{"formula": "an α-In2Se3-type monolayer of Al2SSe2 (S-Al-Se-Al-Se from the bottom)", "case": "the polar form is the one with its fourfold metal below, uniform polarization reversal at fixed lattice, starting with the fourfold metal below and sixfold above, s is the path length over all atoms", "xc": "r²SCAN+rVV10", "remark": "not checked against measurements", "electrostatic potential discontinuity Δφ(s = 0.35 Å), upper vacuum minus lower [V]": -2.00, "electrostatic potential discontinuity Δφ(s = 0.69 Å), upper vacuum minus lower [V]": -1.85, "electrostatic potential discontinuity Δφ(s = 1.05 Å), upper vacuum minus lower [V]": -1.63, "electrostatic potential discontinuity Δφ(s = 1.4 Å), upper vacuum minus lower [V]": -1.31, "electrostatic potential discontinuity Δφ(s = 1.75 Å), upper vacuum minus lower [V]": -0.91, "electrostatic potential discontinuity Δφ(s = 2.12 Å), upper vacuum minus lower [V]": -0.40}